DFT results

Calculations on AuCrGeSe3 (Cmcm) with r2SCAN yield an effective electron mass in the c direction of 1.4 m₀, an electron effective mass along the b axis of 1.7 m₀ and an electron effective mass along [100] of 1.9 m₀.

Calculations on GdYb3V4O16 (C222) with r2SCAN yield an ytterbium 4f occupation number per atom of 13, an ytterbium 4f band centre (filled states only, valence band top at zero) of -1.31 eV, a vanadium 3d occupation number per atom of 2.9, a vanadium 3d band centre (filled states only, valence band top at zero) of -3.25 eV, an oxygen 2p occupation number per atom of 4.8 and an oxygen 2p band centre (filled states only, valence band top at zero) of -2.19 eV.

With r2SCAN, we obtain for Cu2GaSe3 (Imm2) an elastic tensor component C44 of 36.9 GPa, an elastic tensor component C55 of 35.1 GPa and an elastic tensor component C66 of 14.9 GPa.

Calculations on S2SeZr2 (Immm) with HSE06 yield a theoretical E_gap of 0.0 eV.

Calculations on HNaP (P1) with r2SCAN yield an average QTAIM atomic volume of Na of 10.5 Å³, an average QTAIM atomic volume of P of 34.8 Å³ and an average QTAIM atomic volume of H of 11.5 Å³.

With r2SCAN, we obtain for GeNiV2 (P4/mmm) a formation energy from the elements of -0.4 eV atom⁻¹.

Calculations on AsCl6CsTl2 (R-3) with r2SCAN+rVV10 yield an energy above the ground-state hull of 87 meV/atom, a cohesive energy of 2.91 eV atom⁻¹, a mass density of 4.21 g/cm3 and a formation enthalpy with spin-orbit coupling of -1.235 eV atom⁻¹.

With r2SCAN+rVV10, we obtain for BrCl6Re (C2/c) a formation energy from the elements of -0.7 eV atom⁻¹.

With r2SCAN, we obtain for AgO6ScSi2 (C2/c) an oxygen 2p occupation number per atom of 5.1 and an oxygen 2p band centre (filled states only, valence band top at zero) of -3.63 eV.

With HSE06, we obtain for Ce2HoRb3S6 (C2/m) (remark: 4f levels left out) a theoretical E_gap of 2.9 eV.

Calculations on GaLaNi4 (Cmmm) with r2SCAN yield a formation energy from the elements of -0.4 eV atom⁻¹.

With r2SCAN, we obtain for Ba2CaMg3 (P4/mmm) a small-sphere absorption in water over the 400–700 nm range of 31 μm²/μm³ and a small-sphere absorption in water over the 700–1350 nm range of 9.6 μm²/μm³.

With r2SCAN, we obtain for CrNi2Pt3 (Cmmm) a DOS at EF of 0.96 per eV per atom.

Calculations on AsI3 (R-3) with r2SCAN+rVV10 shifted to the HSE06 gap yield an energy at which direct absorption first reaches 1 per micrometre of 2.88 eV, a theoretical E_onset − Eg of 0.06 eV, an energy at which direct absorption first reaches 10 per micrometre of 2.92 eV, an α_dir(589 nm) of 0.00 per μm and a limiting efficiency of a 0.5-micrometre-thick solar cell based on the direct absorption spectrum of 5.9 %.

Calculations on wurtzite beryllium selenide (P6_3mc) with r2SCAN yield an elastic tensor component C11 of 160 GPa, an elastic tensor component C12 of 45.8 GPa, an elastic tensor component C13 of 29.3 GPa, an elastic tensor component C33 of 185 GPa and an elastic tensor component C44 of 47.1 GPa.

With r2SCAN+rVV10, we obtain for C13H10BF2N3 (Cc) an energy spacing of the two uppermost valence bands of 0.00 eV.